Task: estimate the r2SCAN+U result for calcite-type VBO<sub>3</sub> (at 300 K).
Answer: median free path (heat carriers) 43 nm, median speed (heat carriers) 4.5 km/s and median lifetime (heat carriers) 9.1 ps

Q: What does r2SCAN+rVV10 give for YAsS<sub>4</sub> (P-1, triclinic) (at 300 K)?
A: The median free path (heat carriers) is 32 nm, the median speed (heat carriers) is 2.0 km/s and the median lifetime (heat carriers) is 15 ps.

Task: estimate the r2SCAN result for Cu<sub>2</sub>CdSiSeS<sub>3</sub> (Cm, monoclinic) (at 300 K).
Answer: median free path (heat carriers) 130 nm, median speed (heat carriers) 2.4 km/s and median lifetime (heat carriers) 49 ps

Q: What does r2SCAN give for CoAsS (Pmn2<sub>1</sub>, orthorhombic) (at 300 K)?
A: The median free path (heat carriers) is 98 nm, the median speed (heat carriers) is 3.5 km/s and the median lifetime (heat carriers) is 25 ps.